First-principles data

crystal & space group & case & functional & remark & electron effective mass [m_e] & lab value \\
\hline
monoclinic ordered Sc0.5In0.5N & C2, no. 5 & - & PBE & - & 0.16 & - \\
orthorhombic LiLa4AuO8 & Cmmm, no. 65 & uniaxial strain ∥ [001]: +3% & PBE & - & 1.23 & - \\
monoclinic PbSi7C8 & Pm, no. 6 & - & TPSS & - & 0.27 & - \\
tetragonal Li6CoO4 & P42/nmc, no. 137 & - & PBE & doubtful & 2.74 & - \\
CaPbTi2O6 & Pmm2 & - & PBEsol & doubtful & 0.84 & - \\
trigonal ordered Zn0.5Cd0.5Se0.75Te0.25 & P3m1, no. 156 & - & PBEsol & - & 0.07 & - \\
rhombohedral ordered Sc0.4Ga0.4Al0.2N & R3m, no. 160 & - & PBEsol & - & 0.35 & - \\
monoclinic Cs2LiGaH4F2 & C2/m, no. 12 & uniaxial strain ∥ [001]: -1% & PBE+D4 & - & 0.59 & - \\
tetragonal KN3 (potassium azide) & P4/mmm, no. 123 & - & PBEsol & - & 0.69 & - \\
rhombohedral BaAl2B2O7 & R32, no. 155 & -3% equibiaxial strain in (0001) & PBEsol & - & 0.55 & - \\
LiPdO6Cl & P312 & - & RPBE & - & 1.59 & - \\
rhombohedral In4GaAl2P7 & R3m, no. 160 & P = 2 GPa & PBE & - & 0.12 & - \\
rhombohedral ordered PbZr0.5Hf0.5O3 & R3m, no. 160 & uniaxial strain ∥ [0001]: +0.8% & GLLB-SC & - & 0.41 & - \\
monoclinic ordered CsGeCl1.5Br1.5 & Cm, no. 8 & P = 1 GPa & PBEsol & - & 0.11 & - \\
2H-zinc selenide & - & +1.5% biaxial strain in (0001), no Poisson relaxation & MS2 & - & 0.12 & unstrained ZnSe (cubic, F-43m): electron mass 0.16 m_e \\
anatase titanium dioxide & I41/amd, no. 141 & - & r2SCAN & - & 0.63 & electron mass 1 m_e (anatase, single crystal) \\
trigonal PbMgSSe & P3m1, no. 156 & - & LDA & - & 0.41 & - \\
monoclinic ordered In0.25Ga0.25Al0.5N & Cm, no. 8 & +2% equibiaxial strain in (001) & PBE & - & 0.17 & - \\
SnCdTe2 & - & isolated sheet & PBE & - & 0.32 & - \\
BaPbZr2O6 & P4/mmm & - & PBEsol & - & 0.91 & - \\
orthorhombic GaAlO3 & Pmn21, no. 31 & +0.5% equibiaxial strain in (001) & PBE & - & 0.38 & - \\
cubic ordered Sn0.5Si0.5O2 & F-43m, no. 216 & - & PBE+D3 & - & 0.45 & - \\
3R-MoSSe & R3m & -2% biaxial strain in the (0001) plane & PBE+D3(BJ) & - & 0.49 & - \\
rhombohedral ordered Ge0.2Si0.8C & R3m, no. 160 & - & GFN1-xTB (tight binding) & - & 0.48 & - \\
PbCl2 & - & sheet, on the lattice of PbBr2 & r2SCAN & - & 0.47 & - \\
hexagonal ordered W0.5Mo0.5Se2 & P-6m2, no. 187 & +1.6% biaxial strain in (0001), no Poisson relaxation & PBE+D3(BJ) & - & 0.55 & - \\
hexagonal InGaO3 & P63/mmc & -1.5% biaxial strain in the (11-20) plane & LDA & - & 0.21 & - \\
Cd3MnS4 & Amm2 & - & PBE & - & 0.10 & - \\
elpasolite K2LiScF6 & Fm-3m & at 6 GPa & LDA & - & 4.42 & - \\
orthorhombic Cd2ZnF6 & Immm, no. 71 & - & PBE & - & 0.38 & - \\
monoclinic LaLuTaNbO8 & P2, no. 3 & +2% equibiaxial strain in (010) & PBEsol & - & 2.31 & - \\
trigonal MgMnTe2 & P3m1, no. 156 & - & PBEsol & not the ground state; doubtful & 2.73 & - \\